Computed values

[HSE06+D3(BJ)] HfPt₄S₂Se₈ in P3̄m1, neutral interstitial lithium atom, 45-atom supercell, elemental reference states (remark: doubtful: it includes the strain energy of another functional's geometry): E_f = -1.75 eV
[PET-OMAD-S (machine-learned potential)] YZn2Al2 in I4/mmm, In substituting for Al, 1 in 10: ΔE_sub = 0.29 eV
[GLLB-SC] SnZrBr₆ in C2/m (remark: doubtful): effective mass of electrons = 1.31 m₀
[r²SCAN] Ca₅LaN₄ in C2/m, (100)-oriented surface, 15.2-Å-thick slab: work function = 3.12 eV
[PET-OMat-S (machine-learned potential)] MgMnIn₄Se₃S₅ in Cm: G_Hill = 20.96 GPa, polycrystalline Young's modulus (Hill) = 56.02 GPa, largest normal-mode wavenumber at the simulation cell's Brillouin-zone center = 325.6 1/cm, alloy formation enthalpy from the R3m parent compounds MgMnIn₄S₈ and MgMnIn₄Se₈ = 12.38 meV/atom, polycrystalline Poisson's ratio ν (Hill average) = 0.336, polycrystalline longitudinal sound velocity = 4.300 km s⁻¹
[GGA-PBEsol] rhombohedral silver fulminate (AgNCO), zinc substitutional on silver, substitution level 1/6: calculated maximum bandgap in the neighbourhood of the Fermi energy = 1.184 eV, calculated E_LUMO − E_HOMO = 0.000 eV
[GGA-PBEsol] Ru₄Co₃Au₂ in Fmm2 (remark: not the ground state): average volume per atom = 13.2 Å^3/atom
[BEEF-vdW] ordered Mg₀.₂Zn₀.₈S₀.₈Se₀.₂ in Imm2, (100)-oriented surface, 5.8-Å-thick slab (remark: doubtful: it includes the strain energy of another functional's geometry): specific surface energy = 0.52 J/m²